Compound & Functional & Remark & Minimum energy thermochemically required for the reaction at 0 K [eV] \\
\hline
gas-phase dissociative ionization e⁻ + SiCpF2 → SiCpF + F⁺ + 2 e⁻ & B2GP-PLYP-D3(BJ)//ωB97X-D3(BJ) & not checked against measurements & 21.70 \\